zinc pertechnetate in P-3m1
functional: r2SCAN+rVV10
ΔE(VB1–VB2): 0.00 eV

NaTlPbCl6 in P-31c
functional: r2SCAN+rVV10
ΔE(VB1–VB2): 0.00 eV

Zn3(BO3)2 in C2/c
functional: r²SCAN
ΔE(VB1–VB2): 0.05 eV

PbCd(SeO3)2 in R-3
functional: r²SCAN
ΔE(VB1–VB2): 0.19 eV